Calculated properties

formula  space group  case  theory  remark  DOS within ~0.4 eV of E_F [states/eV per atom]
BaMgAuGe2  F222, #22  -  DFT-PBEsol  doubtful: it relaxed to a cell whose proportions differ from the given one's by over 8%  0.271
In8N5P3  Pm  neutral H interstitial, 32-atom cell  HISS  -  0.060
Y4InS2  P21/m, #11  -  DFT (LDA)  -  0.644
ZrNiSi  Pnma, #62  -  DFT-PBEsol  -  0.478
Cu5AuSn2  Amm2, #38  As on the Sn site (As_{Sn}) (site 2 of 2), 12.5% As  DFT-PBEsol  -  0.269
Hf3TiAl8  R3m, #160  Zr on the Ti site (Zr_{Ti}), 1 in 4  DFT-HSE06  -  0.256
W2Cr2CN3  P-6m2, #187  neutral missing C atom (v_{C}), 32-atom cell  DFT-r2SCAN  -  0.508
Sc6Sb2P  P-62m, #189  In on the Sb site (In_{Sb}), 25% In  DFT (LDA)  -  1.242